Computed values

crystal; space group; case; method; remark; result
Cl-terminated Si₀.₅Ge₀.₅(100)-(2×1) (one Cl per dimer atom); -; "surface Cl atom (bonded to Al of the adsorbate; 0.5 Å below the adsorbate-free surface's top heavy atom) beside reacted AlMe3 (split into C2H6AlCl (with Cl from the slab, on Cl) and CH3 (on Si)), coverage 0.82 per nm²"; r²SCAN on r²SCAN+rVV10 geometries; "one random arrangement of the alloy; other products may be lower"; "Bader effective charge of chlorine in the ground state -0.83 e; Bader charge on Cl in the core-hole state, including the charge of the hole -0.07 e"
unsupported (101) nanosheet comprising 6 cationic layers of t-ZrO₂ (P42/nmc); -; indexed on a 3.6 × 3.6 × 5.2 Å cell, bare, doped with 1 N for O and 1 F for O per 45 Å² cell, dopants in the second cation layer; r²SCAN on r²SCAN+rVV10 geometries; not checked against measurements; "N doping energy relative to HF and NH₃ as reactants and H₂O as product 1.642 eV per N; ΔE_vac(doped) − ΔE_vac(undoped) with ΔE_vac taken as dopant-side face minus far face -0.57 eV"
gaseous Co(OMe)2; -; name: dimethoxocobalt; binary-encounter-Bethe (BEB) theory on G0W0 levels//ωB97X-D3(BJ); not checked against measurements; "maximum total ionisation cross section by electron impact 13.5 Å²; electron energy at which the ionization cross section peaks 90 eV"
single aluminum atom supported on bare α-Al₂O₃(0001); -; -; transition-state theory on r²SCAN+rVV10; "this method missed its lab check on barriers; the prefactor is assumed, and may be tenfold off"; "single-path hopping rate in the most favourable direction at 25 °C 0.0093 s⁻¹; single-path hopping rate in the most favourable direction at 100 °C 11 s⁻¹; single-path hopping rate in the most favourable direction at 250 °C 39000 s⁻¹; single-path hopping rate in the most favourable direction at 400 °C 3.8e+06 s⁻¹"
hydroxylated wurtzite ZnO(101̄0) with 3.0 terminal OH, 3.0 bridging OH and 3.0 H₂O per nm²; -; "F atom (in F5W; bonded to W) of the adsorbed product of the step O-H* + WF6 → O-WF5* + HF, coverage 0.75 per nm²"; HSE06 ΔSCF on r²SCAN+rVV10 geometries; "not checked against measurements; the product may have lower forms; less sure, as electrons probably drifted into a level that the hole pulls down"; F 1s core-electron binding energy shift (ΔCEBE) relative to F bound to W in an isolated WF₆ molecule -3.54 eV
vanadium nitride V₂N; P3̄1m; germanium impurity atoms dissolved, rich limits set by the pure elements or spontaneous vacancies, ignoring other compounds; optB86b-vdW on r²SCAN geometries; not checked against measurements; "equilibrium Ea for interstitial diffusion from the ground-state site, V-rich 3.32 eV; equilibrium Ea for interstitial diffusion from the ground-state site, N-rich 4.70 eV"
diamond-cubic Ge; Fd-3m; S on Ge's site next to interstitial H, at the measured lattice, charge +1, C3v symmetry, atom: the defect's H, with 1 Ge as neighbours; r2SCAN; the cell may be too small; "largest eigenvalue of the on-site force-constant matrix (all other atoms held fixed) 16.6 eV/Å²; middle eigenvalue of the on-site force-constant matrix with all other atoms held fixed 1.06 eV/Å²; self-force constant along the softest principal axis with the rest of the lattice frozen 1.05 eV/Å²; harmonic zero-point energy difference (H minus D) 57 meV"
CH₃OH* dissociation to CH₃O* + H* on CO/Ir(111) with 3.9 CO species/nm²; -; 1.03 nm² cell; RPBE//rev-vdW-DF2; the reactant is unbound in this method, so this means little; Ea from the adsorbed reactant 0.89 eV
BAs; F4̄3m; O interstitial at the As-core 90° Shockley partial dislocation, Burgers vector 1/6⟨112⟩, line along ⟨110⟩, glide plane (111), core structure: glide set, with the double-period reconstruction, one defect per 13.5 Å of line; r2SCAN; "not checked against measurements; includes the potential of a charged line, which depends on the cell"; ε(0/-2) − E_VBM,bulk at the core 0.49 eV
CH3C(CH)(CH3)NH2 adsorbed on W(110); -; -; r²SCAN+rVV10//rev-vdW-DF2; the same calculation in rev-vdW-DF2 missed its lab check; E_form (ref. CH₄(g), NH₃(g), H₂(g)) 1.38 eV
a-SiO₂ with 4.1 surface OH sites per nm²; -; "etch step (*O)SiCl3 + Cl2(g) → *OCl + SiCl4(g) (Cl2 breaking the last Si-O back bond; once the site has reacted with 2 HCl), at the Si that starts bonded to O at 1.61, Cl at 2.01, Cl at 2.03 and Cl at 2.04 Å, whose 1.61 Å bond breaks, 1.45 nm² cell"; r²SCAN+rVV10; "not checked against measurements; one patch of a glass that a learned potential made; one site of one small amorphous model; the surface is metastable, as it has a lower form"; "pre-reaction adsorption energy (negative = favorable) -0.28 eV; reaction energy from separated reactants to separated products 1.43 eV; reaction energy ΔE at the most favourable site found (isolated reactants to isolated products) 1.33 eV; final-state energy relative to the separated reactants (products still adsorbed) 1.03 eV; desorption energy of the gas-phase product 0.40 eV"
unmodified NiAl (110) surface; -; ordered monolayer of the thiol C8H18S (R-SH → RS* + ½ H2, R = octyl), 3.46 molecules per nm², 2 per cell; r²SCAN+rVV10 on rev-vdW-DF2 geometries; "this kind of calculation missed its lab check; such changes were mostly too negative"; overlayer-induced change in work function ΔW -1.17 eV
amorphous In-Zn oxide (In:Zn = 2:1); -; "O atom (neighbours Zn at 1.92 Å (which has 4 O), In at 2.05 Å (5 O), In at 2.12 Å (5 O); 2.5 Å from the defect) at an O vacancy (charge +2; the missing O was bonded to 3 In and 1 Zn; nearest metals In at 2.3 Å, In at 2.5 Å, In at 2.6 Å, In at 2.8 Å and Zn at 2.9 Å)"; r²SCAN ΔSCF; "not checked against measurements; a learned potential made the glass; includes a lasting rearrangement of the glass; without the cell's charged background, about 0.2 eV higher per unit of positive charge"; O 1s core-level binding energy shift relative to the O average in the defect-free film -0.32 eV
hydroxyl-covered monoclinic HfO₂(1̄11) with OH densities of 2.3 nm⁻² (terminal) and 2.3 nm⁻² (bridging); -; "C atom (in C16H40N4Ta; bonded to 2 H, N and C; one of 6 alike) of reacted Ta(NtBu)(NEt2)3 (turned into C16H40N4Ta (with H from the slab, on O)), coverage 0.57 per nm²"; r²SCAN+rVV10; other products may be lower; "minimum C–H bond length 1.09 Å; maximum bond distance r_max(C–H) 1.10 Å; carbon–nitrogen bond length 1.47 Å; d(C–C) 1.52 Å; perpendicular height above the outermost heavy atom of the adsorbate-free substrate 2.3 Å"
cleavage of the Sn–O bond by H₃PO₄ in water for the Sn(OH)F₂-OSn(OH)₃ cluster model of SnO₂; -; 3 further explicit waters, etchant at 1 mol/L, a path on which the metal first binds the new group; ωB97M-V/SMD//B3LYP-D4; "this method missed its lab check; the change with temperature is unreliable; rough, as its top isn't a saddle; the metal has fewer neighbors than in many solids, so may react far more easily than its film; the metal may hold too few waters; ωB97M-V's barriers on metals are below measured ones; forms with a further bridge, which can be much lower, were left out"; "Gibbs free energy barrier at 80 °C (largest rise from the reactants or any preceding minimum) 50.4 kJ/mol; lg(k/s⁻¹) per bond from Eyring theory at 80 °C and c(etchant) = 1 mol/L 5.4; Gibbs free energy barrier at 160 °C (largest rise from the reactants or any preceding minimum) 50.8 kJ/mol; lg(k/s⁻¹) per bond from Eyring theory at 160 °C and c(etchant) = 1 mol/L 6.8"
Co diffusion within the Σ5 symmetric tilt grain boundary with (210) boundary plane and [001] tilt axis in fcc Cu; -; -; PBEsol; the same calculation in r2SCAN missed its lab check; "energy barrier for migration along [001] of the pair formed by Co on a Cu site and a Cu vacancy 0.38 eV; energy barrier for migration along [12̄0] of the pair formed by Co on a Cu site and a Cu vacancy 0.38 eV; migration activation energy Em of interstitial(cy) Co parallel to [001] 0.60 eV; migration activation energy Em of interstitial(cy) Co parallel to [12̄0] 0.93 eV"
Pca2_1 ZrO₂ (001) slab in vacuum (6 cation layers); -; polar axis c, 1×2 cell, with 2 × (OH⁻ added on the positive face and H⁺ added on the negative face), doped with 2 In for Zr and 1 O vacancy per 53 Å² cell, dopants in the outermost cation layer at the polarization's positive face; r²SCAN+rVV10; "not checked against measurements; includes a lasting rearrangement of the host; sensitive to the arrangement of H"; dopant-induced shift in the vacuum-level step ΔE_vac (P+ surface minus P− surface) 0.72 eV
substitutional F at the O site in a-InGaZnO with In:Ga:Zn = 1:3:2; -; at an O site originally bonded to Ga at 1.85 Å, Ga at 1.87 Å, Ga at 1.89 Å, Fermi level at the conduction band minimum, against ½F2 and ½O2; DD-PBE0; "a learned potential made the glass; not checked against measurements; one site in one model"; formation energy at charge +1 1.13 eV
amorphous In-Ga-Zn-O (In:Ga:Zn = 2:1:3); -; O atom (neighbours Zn at 1.93 Å (which has 5 O), Zn at 2.02 Å (4 O), Zn at 2.09 Å (5 O), In at 2.17 Å (6 O)), defect-free, quenched sample 4, 1 eV broadening, energy scale calibrated to ZnO's measured peak; LAK with a full core hole on r²SCAN geometries; "such values missed their lab check; a learned potential made the glass"; "O K-edge XANES onset energy at σ = 0.25 Mb 532.12 eV; centroid energy of the O K-edge absorption spectrum between 528 and 548 eV 538.22 eV; energy of the 1st of 3 peaks in the oxygen K-edge X-ray absorption spectrum 535.8 eV; position of the 2nd of 3 oxygen K-edge absorption peaks 537.7 eV; O K-edge XAS peak energy E_peak (3rd of 3) 543.4 eV"
hydroxylated anatase TiO2(001), with 4.7 terminal OH per nm²; -; "reaction O-Ti(OiPr)3* → O-Ti(OH)(OiPr)2* + MeCH=CH2 (alkene elimination; following O-H* + Ti(OiPr)4 → O-Ti(OiPr)3* + iPrOH; the grafted Ti is bonded to one O and one OH of the surface), 1.28 nm² cell"; ωB97M-V//r²SCAN+rVV10; "not checked against measurements; the forward barrier counts from a state in which a bond has already changed"; "forward barrier from an intermediate state 2.11 eV; Ea,rev (from adsorbed products) 1.31 eV"
β-Si₃N₄(0001) with NH₂ and NH coverages of 6.0 and 6.0 nm⁻²; -; "etch step (*N)TiF3 + H2O(g) → *NH + TiF3(OH)(g) (H2O breaking the last Ti-N back bond; once the site has reacted with 2 HF; Ti in place of the reacting Si atom; the site also has a dative bond to *NH; the site also has a dative bond to *NH2), 1.50 nm² cell"; HSE06-D3(BJ)//r²SCAN+rVV10; the reference surface relaxed to a lower form; "theoretical HOMO–LUMO gap of the thin slab before the step, including surface states 3.58 eV; slab HOMO energy vs. vacuum before the reaction step -5.54 eV; lowest unoccupied level of the slab relative to the vacuum level before reaction -1.96 eV"
short-circuited metal-ferroelectric-metal stack of orthorhombic Pca2_1 ZrO₂(001) with LaO-terminated LaNiO₃(001) on both sides; -; 8 cation planes thick, cubic perovskite LaNiO3 strained to fit the film, abrupt single-domain model, polarization counted from cubic fluorite; LDA on r²SCAN+rVV10 geometries; "the same calculation in HSE06 missed its lab check; the electrode is strained by up to 5.7%; an electrode reconstructed"; "electron Schottky barrier height with polarization pointing away from the interface 2.47 eV; electron injection barrier at the electrode to which the polarization points 2.10 eV; depth of the valence-band maximum below the electrode Fermi level (P away from the interface) 1.30 eV; φBp at the interface where P points from the film into the electrode 1.66 eV"
4H-SiC; P63mc; Ga on Si's site next to interstitial C, 4H polytype, charge +1, on the Si site with 4 C at 1.89 to 1.90 Å and the C site with 4 Si at 1.89 Å, atom: C with 1 C at 1.25 Å, 1 Si at 1.80 Å and 1 Ga at 2.07 Å, part of the defect; PBEsol ΔSCF on r²SCAN geometries; "such values missed their lab check; less sure, as charge may have moved towards the hole"; C 1s core-level binding energy shift relative to the average over C sites in the perfect crystal 1.74 eV
bare Pt(111); -; "reaction NH2* → NH* + H* (ligand's decomposition on a metal; following NH3 → NH2* + H), 1.07 nm² cell"; r²SCAN+rVV10; its electronic state is in doubt; "R(N-H) in the transition-state geometry, bond broken 1.42 Å; minimum possible magnitude of the imaginary frequency at the saddle point 1145 cm^-1"
V_N near the HfO₂/GaN(0001) interface; -; 6.2 Å into the GaN from interface 2, the N face, (000-1), of GaN against HfO2, at a site bonded to 4 Ga; TASK; "one site in one model; the same calculation in HSE06 missed its lab check"; "thermodynamic charge-state transition energy (+3/+1) from the valence band top of GaN 0.04 eV; thermodynamic charge-state transition energy (+1/0) from the valence band top of GaN 2.65 eV; thermodynamic charge-state transition energy (0/-1) from the valence band top of GaN 2.65 eV"
amorphous In-Ga-Zn-O (In:Ga:Zn = 1:3:6); -; "O atom (bonded to 1 Ga and 3 Zn; 3.06 Å from the defect) at interstitial H (charge +1; as a hydroxyl; nearest metals Zn at 2.2 Å, Zn at 2.4 Å, Ga at 2.4 Å, In at 2.7 Å and Zn at 2.8 Å)"; r2SCAN; "such values missed their lab check; a learned potential made the glass"; "C_Q(¹⁷O) 3.75 MHz; quadrupole asymmetry parameter η 0.54"
dissociation of adsorbed MoF₆ into adsorbed MoF₅ and F on Al-precovered Mo(321) (5.4 Al atoms per nm²); -; 1.11 nm² cell; harmonic transition-state theory on r²SCAN+rVV10//rev-vdW-DF2; "the same calculation in rev-vdW-DF2 missed its lab check on clean surfaces' barriers; may be too fast, as any rise to the separated fragments isn't counted"; "200 °C forward rate constant, log10(k/s⁻¹) 13.0; 300 °C forward rate constant, log10(k/s⁻¹) 13.1; 400 °C forward rate constant, log10(k/s⁻¹) 13.1; log₁₀ of the surface reaction probability per collision from the gas phase at 300 °C 0.0"
amorphous oxide of In and Ga in the atomic ratio 1:2; -; "O atom (bonded to 3 In and 1 Ga; 2.69 Å from the defect) at an O vacancy (charge 0; the missing O was bonded to 3 In and 1 Ga; nearest metals Ga at 1.8 Å, In at 2.0 Å, In at 2.0 Å, In at 2.8 Å and In at 3.6 Å)"; r2SCAN; "such values missed their lab check; a learned potential made the glass"; "C_Q(¹⁷O) 2.69 MHz; quadrupole asymmetry parameter η 0.19"
Ca on W's site in free-standing monolayer 2H-WS2; -; -; HSE06; "the spin is unsure; such sites, shapes and spins missed their lab check"; total magnetic moment (spin only) in charge state 0 2 Bohr magnetons
the reaction CH3C(O)2CHC(CH3)O* + O* → CH3C(O)2CHC(CH2)O* + OH* on Rh(100); -; -; harmonic transition-state theory on RPBE//rev-vdW-DF2; a lower path, on which other bonds change too, may exist; "log10 of the forward rate coefficient in s⁻¹ per surface site at 200 °C, for unit coverages of the reactants 1.9; log10 of the forward rate coefficient in s⁻¹ per surface site at 300 °C, for unit coverages of the reactants 3.6; log10 of the forward rate coefficient in s⁻¹ per surface site at 400 °C, for unit coverages of the reactants 4.8; log10(k_rev/s⁻¹) at 300 °C, per site at unit coverages 0.0"
amorphous InGaZnO4 with 6.9 OH per nm²; -; "band of the O-C stretch of CH bonded to two C and O (mixed with the C-C stretch of CH3 bonded to C; one mode per cell) at the reacting site before the step O-AlMe(OiPr)* + H2O → O-Al(OH)(OiPr)* + CH4 (earlier: AlMe2(OiPr) monomer binds at O-H and loses Me as CH4), 1.2 nm² cell"; rev-vdW-DF2; "not checked against measurements; one small patch, and a learned potential made the glass"; integrated IR absorption intensity per cell, polarised along the surface normal 17 km/mol
clean (100) surface of silicon with p(2×2) ordering of buckled dimers; -; "surface Si atom (bonded to 3 Si, and to Cl of the adsorbate; 0.4 Å below the adsorbate-free surface's top heavy atom) beside reacted MoO2Cl2 (split into ClMoO2 (on Si) and Cl (on Si)), coverage 0.85 per nm²"; HSE06 ΔSCF on r²SCAN+rVV10 geometries; "its lab check passed, but had no case like this; other products may be lower"; "Si 2p3/2 core-level binding energy (CLBE, from the surface's pre-adsorption vacuum level, aligned to one measured peak) 105.13 eV; ΔBE(Si 2p3/2) vs. the substrate peak 0.84 eV"